1. ScVFe2 (space group P4/mmm): WC (remark: doubtful) mean Fermi velocity 1.859 10⁵ m/s
2. monoclinic La₂Ir₂Al₂Ga (space group C2/m): WC calculated band gap 0.00 eV